Calculations on the Al_Ga-V_Ga complex in hexagonal GaN (C1 geometry, q = -3) with RPBE at r2SCAN's lattice yield a bond length Al-N (the shortest at the defect) of 1.800 Å.